DFT results

* ordered CdSn0.5Si0.5P2 (I-4), (001) surface, top layer half a layer of P, then CdSn, from the bulk band edges: DFT-HSE06 IP 5.77 eV